Computed values

crystal, system, functional, remark, "log10 θeq of the intact molecule at 250 °C, neglecting reactions"
amorphous HfO₂ surface with an OH density of 6.7 nm⁻², "(cyclopentadienyl)tris(dimethylamido)hafnium adsorbed on a full inhibitor layer of benzotriazole (bound by benzotriazole + OH* → C6H4N3* + H2O; 4.2 per nm²), 1.19 nm² cell, gas at 10 Pa", transition-state theory on rev-vdW-DF2//r2SCAN+rVV10, not checked against measurements; one patch of a glass that a learned potential made; with estimated vibrations, -8.1
amorphous SiO₂ surface with an OH density of 4.1 nm⁻², "bis(N,N'-diisopropylacetamidinato)manganese adsorbed on a full inhibitor layer of (dimethylamino)trimethylsilane (bound by SiMe3(NMe2) + H* → SiC3H9* + C2H7N; 2.8 per nm²), 1.45 nm² cell, gas at 10 Pa", transition-state theory on optB88-vdW//r2SCAN+rVV10, not checked against measurements; one patch of a glass that a learned potential made; the slab has a lower form; with estimated vibrations, -4.5
"TiN(111), with a full layer of O in the places of the next N, and H on one O in three", "dicarbonyl(cyclopentadienyl)cobalt adsorbed, 0.93 nm² cell, gas at 10 Pa", transition-state theory on rev-vdW-DF2//r2SCAN+rVV10, not checked against measurements, -6.5
clean Ru(0001), "bis(diethylamino)silane adsorbed on a full inhibitor layer of butanethiol (bound by BuSH → C4H9S* + ½ H2; 5.7 per nm²), less one molecule per cell,, 1.57 nm² cell, gas at 10 Pa", transition-state theory on r2SCAN+rVV10, not checked against measurements; with estimated vibrations, -9.6